formula; system; theory; remark; log10 of the net rate per site in s⁻¹ at 150 °C, ignoring competing reactions; log10 of the net rate per site in s⁻¹ at 250 °C, ignoring competing reactions; log10 of the net rate per site in s⁻¹ at 350 °C, ignoring competing reactions; log10 of the net rate per site in s⁻¹ at 450 °C, ignoring competing reactions
amorphous SiO2 with 4.1 OH per nm²; "reaction C2H5O* → C2H4 + OH* at a full inhibitor layer of ethanol (bound by EtOH + OH* → C2H5O* + H2O; 3.4 per nm²), 1.45 nm² cell"; transition-state theory on HSE06-D3(BJ)//r²SCAN+rVV10; "r2SCAN+rVV10 missed its lab check on layers' densities and losses; one patch of a glass that a learned potential made; the slab has a lower form; with estimated vibrations"; -17.9; -12.1; -8.1; -5.2